formula, symmetry, case, functional, result
Ca(SCN)₂, "C2/c, monoclinic", "gap: own, wavelength: 589, thickness: 500", r2SCAN with independent particles and r2SCAN's gap, electronic contribution to the relative permittivity at the independent-particle level 4.28
LiBO₂, "Pnma, orthorhombic", -, r²SCAN, magnetic moment per atom 0.00 μB per atom
SrIrAs, P213, -, r²SCAN, magnetic moment per atom 0.00 μB per atom
PbSiTe₃, "Cmc2₁, orthorhombic", -, r2SCAN+rVV10, magnetic moment per atom 0.00 μB per atom
MgGa2, I41/amd, -, "r2SCAN, for the best-conducting or the mean polarisation", energy ħω_pl of the lowest plasma resonance (highest-conductivity or mean polarisation) 13.77 eV
CdSb₂S₃Br₂, "C2/m, monoclinic", -, r2SCAN+D4, CBM effective mass 0.42 m₀
Ta₂O₅, "I4₁/amd, tetragonal", -, r²SCAN, pressure derivative of the highest zone-centre vibrational frequency 7.13 cm⁻¹ per GPa; mode Grüneisen parameter of the highest-frequency zone-center phonon 1.70; Raman pressure coefficient ∂ω/∂p (highest-frequency Raman line) 7.13 cm⁻¹ per GPa; min. mode Gruneisen parameter at Γ (wavenumbers over 50 cm⁻¹) -4.92; B (hydrostatic compression) 238 GPa; highest zone-centre vibrational wavenumber excluding the longitudinal-optical (LO) shift 997 cm-1
RbAgTe, Pnma, -, "a calculation of effective masses (r2SCAN on HSE06+D3's structure, without spin-orbit coupling)", average hole effective mass 0.46 m₀; electron effective mass for density of states calculations 0.14 m₀; smallest principal value of the conduction-band effective mass tensor 0.12 m₀; effective electron mass m_n* in the direction of largest mass 0.21 m₀; energy separation to the next conduction band at the CBM 0.57 eV; density of states effective mass of holes m_dh 0.52 m₀
MgGa₂Sb₂Te, "P6₃/mmc, hexagonal", -, rev-vdW-DF2, formation energy from the elements -0.16 eV/atom
BaSnN2, P63/mmc, -, r²SCAN, average volume per atom 15.7 Å3/atom
Na₃O(CN), "P4mm, tetragonal", -, the Bethe-Salpeter equation (on r2SCAN's bands), lowest singlet exciton binding energy from the Bethe–Salpeter equation 1.177 eV; energy of the first bright exciton relative to the lowest singlet exciton 0.000 meV; total oscillator strength density of the lowest-lying bright exciton 2.66 per nm³; exciton singlet–triplet splitting 202.4 meV
SiCH₂Cl₂, "Cc, monoclinic", -, r2SCAN+rVV10, density 1.95 g/cm^3; energy relative to competing phases -11 meV per atom; energy of cohesion 4.10 eV/atom
K₂Th₂P₃F, "R3m, rhombohedral", -, r²SCAN, average volume per atom 28.4 Å3/atom
BaSrGe₆, "P6̄m2, hexagonal", -, r²SCAN, formation energy from the elements -0.34 eV/atom
Pb₂BiO₂, "P2₁/m, monoclinic", -, rev-vdW-DF2, formation energy from the elements -0.92 eV/atom
NaHg₂ScO₄, "C2/m, monoclinic", -, r²SCAN, density 7.50 g/cm^3; energy relative to competing phases 29 meV per atom; energy of cohesion 3.90 eV/atom